First-principles data

compound	space group	system	theory	remark	surface energy [J/m²]
Ti₅NbIr₆ (010)	Immm, #71	10.5 Å thick film	r2SCAN+SOC	doubtful: it includes the strain energy of another functional's geometry	3.10